Q: What does r2SCAN+rVV10 give for TlYCl4 (C2/c)?
A: The thallium 6s occupation number per atom is 2.0, the band center ε_6s − E_VBM of occupied Tl states is -2.68 eV, the thallium 6p occupation number per atom is 0.7, the yttrium 4d occupation number per atom is 1.6, the chlorine 3p occupation number per atom is 5.4 and the band center ε_3p − E_VBM of occupied Cl states is -1.94 eV.

Task: estimate the r2SCAN+rVV10 result for C₁₀H₈N₂S₂ (P2₁/c).
Answer: carbon 2p occupation number per atom 2.7, band center ε_2p − E_VBM of occupied C states -5.28 eV, hydrogen 1s occupation number per atom 0.6, band center ε_1s − E_VBM of occupied H states -5.57 eV, nitrogen 2p occupation number per atom 3.6 and band center ε_2p − E_VBM of occupied N states -3.90 eV

Q: What does r2SCAN+rVV10 give for Cs₂Cd₂Se₂S (C2/m)?
A: The cesium 5p occupation number per atom is 6.0, the band center ε_5p − E_VBM of occupied Cs states is -8.04 eV, the cadmium 4d occupation number per atom is 10, the band center ε_4d − E_VBM of occupied Cd states is -7.93 eV, the selenium 4p occupation number per atom is 5.2 and the band center ε_4p − E_VBM of occupied Se states is -1.68 eV.

Q: What does DFT (r2SCAN) give for TiVAl₆ (P4/mmm)?
A: The titanium 3d occupation number per atom is 3.2, the centroid of the occupied Ti 3d PDOS (EF = 0) is -1.50 eV, the vanadium 3d occupation number per atom is 4.2, the centroid of the occupied V 3d PDOS (EF = 0) is -1.45 eV, the aluminum 3p occupation number per atom is 2.2 and the centroid of the occupied Al 3p PDOS (EF = 0) is -3.79 eV.

Q: What does r2SCAN+rVV10 give for PtInTe4 (C2/m)?
A: The platinum 5d occupation number per atom is 8.9, the centroid of the occupied Pt 5d PDOS (EF = 0) is -4.10 eV, the indium 5s occupation number per atom is 1.2, the centroid of the occupied In 5s PDOS (EF = 0) is -5.93 eV, the indium 5p occupation number per atom is 1.9 and the tellurium 5s occupation number per atom is 1.8.

Q: What does r2SCAN+U give for Co₄AmO₈ (C2/m)?
A: The cobalt 3d occupation number per atom is 7.2, the centroid of the occupied Co 3d PDOS (EF = 0) is -2.59 eV, the americium 6d occupation number per atom is 1.1, the centroid of the occupied Am 6d PDOS (EF = 0) is -4.70 eV, the americium 5f occupation number per atom is 6.0 and the centroid of the occupied Am 5f PDOS (EF = 0) is -1.72 eV.

Q: What does DFT (r2SCAN) give for Zr₂TiIr₃ (Immm)?
A: The zirconium 4d occupation number per atom is 3.0, the centroid of the occupied Zr 4d PDOS (EF = 0) is -2.74 eV, the titanium 3d occupation number per atom is 2.8, the centroid of the occupied Ti 3d PDOS (EF = 0) is -2.99 eV, the iridium 5d occupation number per atom is 8.0 and the centroid of the occupied Ir 5d PDOS (EF = 0) is -3.21 eV.

Task: estimate the DFT (r2SCAN) result for BaPdZn₂ (R3̄m).
Answer: barium 5p occupation number per atom 6.0, centroid of the occupied Ba 5p PDOS (EF = 0) -14.33 eV, palladium 4d occupation number per atom 9.6, centroid of the occupied Pd 4d PDOS (EF = 0) -3.09 eV, zinc 3d occupation number per atom 10 and centroid of the occupied Zn 3d PDOS (EF = 0) -7.50 eV

Task: estimate the r2SCAN+rVV10 result for C₁₄H₂₂N₈O₁₂ (P1̄).
Answer: carbon 2p occupation number per atom 2.8, band center ε_2p − E_VBM of occupied C states -5.33 eV, hydrogen 1s occupation number per atom 0.6, band center ε_1s − E_VBM of occupied H states -6.20 eV, oxygen 2p occupation number per atom 4.5 and band center ε_2p − E_VBM of occupied O states -2.93 eV

Q: What does DFT (r2SCAN) give for Ca₂RhPd₃Ga₄ (P4̄m2)?
A: The gallium 4p occupation number per atom is 2.3 and the centroid of the occupied Ga 4p PDOS (EF = 0) is -2.98 eV.

Task: estimate the DFT (r2SCAN) result for Ba₂Pd₃InGa₄ (P4̄m2).
Answer: barium 5p occupation number per atom 5.9, centroid of the occupied Ba 5p PDOS (EF = 0) -13.40 eV, palladium 4d occupation number per atom 9.4, centroid of the occupied Pd 4d PDOS (EF = 0) -3.09 eV, indium 5s occupation number per atom 1.1 and centroid of the occupied In 5s PDOS (EF = 0) -5.93 eV

Q: What does r2SCAN+rVV10 give for InPaBr₆ (C2/m)?
A: The indium 5s occupation number per atom is 1.9, the band center ε_5s − E_VBM of occupied In states is -2.09 eV, the indium 5p occupation number per atom is 0.8, the protactinium 6d occupation number per atom is 2.6, the protactinium 5f occupation number per atom is 1.6 and the band center ε_5f − E_VBM of occupied Pa states is -1.79 eV.

Task: estimate the DFT (r2SCAN) result for Y₄Rh₃Zn (Pmmm).
Answer: yttrium 4d occupation number per atom 2.1, centroid of the occupied Y 4d PDOS (EF = 0) -2.26 eV, rhodium 4d occupation number per atom 8.4, centroid of the occupied Rh 4d PDOS (EF = 0) -2.38 eV, zinc 3d occupation number per atom 9.9 and centroid of the occupied Zn 3d PDOS (EF = 0) -7.42 eV

Q: What does DFT (r2SCAN) give for LaInO3 (P63cm)?
A: The indium 5p occupation number per atom is 0.7, the band center ε_5p − E_VBM of occupied In states is -2.31 eV, the oxygen 2p occupation number per atom is 4.9 and the band center ε_2p − E_VBM of occupied O states is -1.30 eV.

Task: estimate the r2SCAN+rVV10 result for La₅SiBi₂ (Pnma).
Answer: lanthanum 5d occupation number per atom 2.2, centroid of the occupied La 5d PDOS (EF = 0) -1.70 eV, lanthanum 4f occupation number per atom 0.1, centroid of the occupied La 4f PDOS (EF = 0) -1.43 eV, silicon 3p occupation number per atom 2.9 and centroid of the occupied Si 3p PDOS (EF = 0) -1.77 eV

Q: What does DFT (r2SCAN) give for ScAuGa (Pnma)?
A: The scandium 3d occupation number per atom is 1.8, the centroid of the occupied Sc 3d PDOS (EF = 0) is -2.18 eV, the gold 5d occupation number per atom is 9.5, the centroid of the occupied Au 5d PDOS (EF = 0) is -5.49 eV, the gallium 4s occupation number per atom is 1.3 and the centroid of the occupied Ga 4s PDOS (EF = 0) is -6.95 eV.